| Compound | Symmetry | Case | Theory | Result |
|---|---|---|---|---|
| MnI2 | P-3m1 | scheme: MBD-FI, parts: layers | HSE06+TS (on r2SCAN+rVV10's structures) | exfoliation energy per unit area (HSE06+TS-vdW) 14.5 meV Å⁻² |
| GeNbRh | Pnma | - | r2SCAN+rVV10 | V/N 15.3 Å³/atom |